First-principles data

Within r2SCAN, DyZn₅ (#191) is found to have a real part ε1 of the complex permittivity for 633 nm light of 3.9 and an imaginary dielectric function ε2(633 nm) of 23.
ZrCu₄In (#216) was studied in r2SCAN, where its real part ε1 of the complex permittivity for 633 nm light equals -17 and its imaginary dielectric function ε2(633 nm) equals 34.
Within r2SCAN, Li₄PdCd (#63) is found to have a real part ε1 of the complex permittivity for 633 nm light of -12 and an imaginary dielectric function ε2(633 nm) of 5.3.
Within r2SCAN+rVV10, Ca3Pd4Bi8 (Pbam) is found to have a real part ε1 of the complex permittivity for 633 nm light of -7.4 and an imaginary dielectric function ε2(633 nm) of 19.
Within r2SCAN, LaNiRh2Ga4 (R-3m) is found to have a real part ε1 of the complex permittivity for 633 nm light of -2.6 and an imaginary dielectric function ε2(633 nm) of 15.
Al (P4132) was studied in r2SCAN, where its real part ε1 of the complex permittivity for 633 nm light equals -59 and its imaginary dielectric function ε2(633 nm) equals 17.
HfZrO (#14) was studied in r2SCAN, where its real part ε1 of the complex permittivity for 633 nm light equals 6.7 and its imaginary dielectric function ε2(633 nm) equals 16.
Within r2SCAN, Hf2VMn3 (R-3m) is found to have a real part ε1 of the complex permittivity for 633 nm light of 6.0 and an imaginary dielectric function ε2(633 nm) of 23.
Within r2SCAN, FeSb2 (I4/mcm) is found to have a real part ε1 of the complex permittivity for 633 nm light of -5.0 and an imaginary dielectric function ε2(633 nm) of 36.
Within r2SCAN, Mg₃Cu₇Si₄ (#12) is found to have a real part ε1 of the complex permittivity for 633 nm light of -6.4 and an imaginary dielectric function ε2(633 nm) of 22.
Pt₂AuIn₂ (#127) was studied in r2SCAN, where its real part ε1 of the complex permittivity for 633 nm light equals -6.8 and its imaginary dielectric function ε2(633 nm) equals 14.
YPdP (P63/mmc) was studied in r2SCAN, where its real part ε1 of the complex permittivity for 633 nm light equals 6.8 and its imaginary dielectric function ε2(633 nm) equals 16.
Within r2SCAN, ZnPd2PtO6 (Cmmm) is found to have a real part ε1 of the complex permittivity for 633 nm light of 9.7 and an imaginary dielectric function ε2(633 nm) of 17.
AgTeCl (#12) was studied in r2SCAN+rVV10, where its real part ε1 of the complex permittivity for 633 nm light equals 4.9 and its imaginary dielectric function ε2(633 nm) equals 3.4.
Sr₄NiZn₃ (#25) was studied in r2SCAN, where its real part ε1 of the complex permittivity for 633 nm light equals -8.3 and its imaginary dielectric function ε2(633 nm) equals 9.7.
Within r2SCAN+rVV10, BaAg2AsSe4 (I222) is found to have a real part ε1 of the complex permittivity for 633 nm light of 7.3 and an imaginary dielectric function ε2(633 nm) of 9.3.
Sc₄PS₄ (#87) was studied in r2SCAN, where its real part ε1 of the complex permittivity for 633 nm light equals 7.3 and its imaginary dielectric function ε2(633 nm) equals 4.7.
HfNbSn₄ (#140) was studied in r2SCAN, where its real part ε1 of the complex permittivity for 633 nm light equals 3.9 and its imaginary dielectric function ε2(633 nm) equals 23.
Within r2SCAN, Y₃Ir₂PtIn₃ (#189) is found to have a real part ε1 of the complex permittivity for 633 nm light of -0.10 and an imaginary dielectric function ε2(633 nm) of 11.
Within r2SCAN, ordered BaMg₀.₅Zn₂.₅ (#1) is found to have a real part ε1 of the complex permittivity for 633 nm light of -7.1 and an imaginary dielectric function ε2(633 nm) of 17.
ZrInSb (P4/nmm) was studied in r2SCAN+rVV10, where its real part ε1 of the complex permittivity for 633 nm light equals -2.2 and its imaginary dielectric function ε2(633 nm) equals 37.
AgIn₃Bi (#11) was studied in r2SCAN+rVV10, where its real part ε1 of the complex permittivity for 633 nm light equals -27 and its imaginary dielectric function ε2(633 nm) equals 28.
Within r2SCAN, La₂Pd₄Al₃Sn (#115) is found to have a real part ε1 of the complex permittivity for 633 nm light of -9.7 and an imaginary dielectric function ε2(633 nm) of 13.
Within r2SCAN, Pd₃Zn₂Al (#164) is found to have a real part ε1 of the complex permittivity for 633 nm light of -8.4 and an imaginary dielectric function ε2(633 nm) of 4.3.
In5Bi (R32) was studied in r2SCAN, where its real part ε1 of the complex permittivity for 633 nm light equals -41 and its imaginary dielectric function ε2(633 nm) equals 23.
La₂PtS (#166) was studied in r2SCAN+rVV10, where its real part ε1 of the complex permittivity for 633 nm light equals 0.14 and its imaginary dielectric function ε2(633 nm) equals 3.3.
fluorite-type AuGa₂ was studied in r2SCAN, where its real part ε1 of the complex permittivity for 633 nm light equals -3.0 and its imaginary dielectric function ε2(633 nm) equals 19.
Sc6AuGa5 (Cmmm) was studied in r2SCAN, where its real part ε1 of the complex permittivity for 633 nm light equals 0.78 and its imaginary dielectric function ε2(633 nm) equals 23.
LaYPd₃ (#63) was studied in r2SCAN, where its real part ε1 of the complex permittivity for 633 nm light equals 4.8 and its imaginary dielectric function ε2(633 nm) equals 14.
Within r2SCAN, SrPtZn₂ (#160) is found to have a real part ε1 of the complex permittivity for 633 nm light of -10 and an imaginary dielectric function ε2(633 nm) of 8.5.
Within r2SCAN, MgAg₆Al₅ (#65) is found to have a real part ε1 of the complex permittivity for 633 nm light of -19 and an imaginary dielectric function ε2(633 nm) of 17.
CaMg₃ (#225) was studied in r2SCAN, where its real part ε1 of the complex permittivity for 633 nm light equals -15 and its imaginary dielectric function ε2(633 nm) equals 17.